Simulation summary

## Cu in Fm-3m, Al-F pair (Al on Cu's site and F on Cu's site), 108-site supercell, 4.05 Å apart, on lattice sites 3.57 Å apart, sharing no host neighbours
PBEsol on rescaled r2SCAN geometries results
remark: the same calculation in r2SCAN missed its lab check on indium's pairs in Cu and Ag
binding energy Eb (positive values indicate an attractive interaction): 0.023 eV